MnFe6Ge6 (P6/mmm) | DFT (r2SCAN) | average Bader volume of Mn 12.4 Å³ | average Bader volume of Fe 11.3 Å³ | average Bader volume of Ge 16.1 Å³
Pb2HgO2IBr (Cm) | r2SCAN+rVV10 | electron effective mass m* 0.51 mₑ
In2IrO6 (indium iridium oxide) (P4_2/mnm, no. 136) | DFT (r2SCAN) | average spin moment ms per Ir site including the moments it induces 1 μB
LaScPd5Si2 (lanthanum scandium palladium silicide) (P4/mmm, no. 123) | DFT (r2SCAN) | interband imaginary permittivity ε″ at 3 eV 11 | interband imaginary permittivity ε″ at 5 eV 9.0
La2TeO5 (P2_1/c, no. 14) | DFT (r2SCAN) | c-axis electron effective mass 1.4 mₑ | effective electron mass along a* 3.3 mₑ | me* along b 3.9 mₑ
Y2Ag2Ge3 (Cmcm) | DFT (r2SCAN) | g(EF) 0.24 per eV per atom
intermetallic HfNb2In (Imm2, no. 44) | DFT (r2SCAN) | formation enthalpy -0.05 eV atom⁻¹
LiCe2Ir4Si3 (lithium cerium iridium silicide) (P-4m2, no. 115) | DFT (r2SCAN) | electric field gradient Vzz at Li 0.07 ×10²¹ V/m² | Li-site field-gradient asymmetry parameter 0.00 | magnitude of e²qQ/h at the Li site 0.064 MHz | highest zero-field quadrupole resonance frequency of the Li nuclei 0.032 MHz
C11H10Br2O2 (P-1, no. 2) | hybrid DFT (HSE06) | calculated bandgap 4.93 eV
Y2Au4Ga3Ge (yttrium gold gallium germanide) (P-4m2, no. 115) | DFT (r2SCAN) | gallium 4p occupation number per atom 2.5 | DOS-weighted average of E − EF over occupied Ga 4p states -3.46 eV | germanium 4s occupation number per atom 1.5 | DOS-weighted average of E − EF over occupied Ge 4s states -8.77 eV | germanium 4p occupation number per atom 2.9 | DOS-weighted average of E − EF over occupied Ge 4p states -3.82 eV
intermetallic Cs2KNaSn4 (Cmcm, no. 63) | DFT (r2SCAN) | convex hull distance ΔE_hull 25 meV/atom | cohesive energy per atom 2.40 eV atom⁻¹ | density ρ 3.92 g/cc | DFT+SOC formation energy -0.359 eV atom⁻¹
intermetallic La6AuAl2 (P-62m, no. 189) | DFT (r2SCAN) | lanthanum 5d occupation number per atom 2.3 | DOS-weighted average of E − EF over occupied La 5d states -1.21 eV | lanthanum 4f occupation number per atom 0.1 | DOS-weighted average of E − EF over occupied La 4f states -0.86 eV | gold 5d occupation number per atom 9.4 | DOS-weighted average of E − EF over occupied Au 5d states -5.07 eV
K2UOs3O12 (potassium uranium osmium oxide) (C2, no. 5) | DFT (r2SCAN) | electric field gradient Vzz at K -0.97 ×10²¹ V/m² | K-site field-gradient asymmetry parameter 0.65 | magnitude of e²qQ/h at the K site 1.42 MHz | highest zero-field quadrupole resonance frequency of the K nuclei 0.756 MHz
KNaPaI6 (potassium sodium protactinium iodide) (P-31c, no. 163) | r2SCAN+rVV10 | saturation magnetisation μ_0M_s 0.029 T
TlMoF6 (thallium molybdenum fluoride) (C2/m, no. 12) | r2SCAN+U | formation enthalpy -2.54 eV atom⁻¹
Bi2ReO6 (Aea2) | DFT (r2SCAN) | average Bader volume of Bi 18.1 Å³ | average Bader volume of Re 9.3 Å³ | average Bader volume of O 12.4 Å³